r2SCAN gives O7 Pb2 Si2 Zn1 (#113) a holes' distance to the next band at their edge of 0.50 eV, an electrons' least distance to the next band, among the states near their edge of 1.43 eV, a holes' least distance to the next band, among the states near their edge of 0.11 eV, a distance from the electrons' edge to the other spin's of 0.00 eV and a distance from the holes' edge to the other spin's of 0.00 eV.